Calculations on SnRhRuY (space group F-43m, No. 216) with DFT-r2SCAN yield a DOS at E_F of 0.11 per eV per atom.